Simulation summary

When monoclinic Sc₂HfZn₈ [No. 12] is calculated with r2SCAN, the imaginary part of the dielectric constant due to interband transitions at 3 eV is 12 and the imaginary part of the dielectric constant due to interband transitions at 5 eV is 10.